formula  symmetry  theory  result
Mn3F8·12H2O  #2  r2SCAN+U+rVV10  second-order elastic constant C24 -2.2 GPa; second-order elastic constant C25 1.1 GPa; second-order elastic constant C26 -4.7 GPa; second-order elastic constant C34 7.1 GPa; second-order elastic constant C35 -3.7 GPa; second-order elastic constant C36 -4.7 GPa
Pd4AgBi  #12  r²SCAN  second-order elastic constant C11 191 GPa; second-order elastic constant C12 131 GPa; second-order elastic constant C13 108 GPa; second-order elastic constant C22 173 GPa; second-order elastic constant C23 123 GPa; second-order elastic constant C33 179 GPa
MoRh2Pd  #59  r²SCAN  second-order elastic constant C11 482 GPa; second-order elastic constant C12 176 GPa; second-order elastic constant C13 192 GPa; second-order elastic constant C22 428 GPa; second-order elastic constant C23 191 GPa; second-order elastic constant C33 421 GPa
Ti2VSe4  #12  r²SCAN  second-order elastic constant C44 56.3 GPa; second-order elastic constant C55 45.7 GPa; second-order elastic constant C66 47.9 GPa; second-order elastic constant C15 -10.4 GPa; second-order elastic constant C25 3.5 GPa; second-order elastic constant C35 10.3 GPa
YScSn2  Pmc21  r²SCAN  second-order elastic constant C11 128 GPa; second-order elastic constant C12 37.4 GPa; second-order elastic constant C13 58.3 GPa; second-order elastic constant C22 132 GPa; second-order elastic constant C23 43.4 GPa; second-order elastic constant C33 110 GPa
BaCuTe2O7  #40  r²SCAN  second-order elastic constant C11 253 GPa; second-order elastic constant C12 58.4 GPa; second-order elastic constant C13 63.7 GPa; second-order elastic constant C22 96.4 GPa; second-order elastic constant C23 30.8 GPa; second-order elastic constant C33 259 GPa
NiRh3Pt4  I4/mmm  r²SCAN  second-order elastic constant C11 361 GPa; second-order elastic constant C12 208 GPa; second-order elastic constant C13 191 GPa; second-order elastic constant C33 351 GPa; second-order elastic constant C44 124 GPa; second-order elastic constant C66 142 GPa
InSnF7  #14  r²SCAN  second-order elastic constant C11 96.1 GPa; second-order elastic constant C12 23.4 GPa; second-order elastic constant C13 50.4 GPa; second-order elastic constant C22 87.1 GPa; second-order elastic constant C23 52.1 GPa; second-order elastic constant C33 130 GPa